Calculated properties

* TaVMoWO11 (R3m): hybrid DFT (HSE06) (remark: doubtful: it includes the strain energy of another functional's geometry) energy of mixing ΔE_mix (reference states: TaVMo2O11 and TaVW2O11, both in space group R3m) -0.567 meV per atom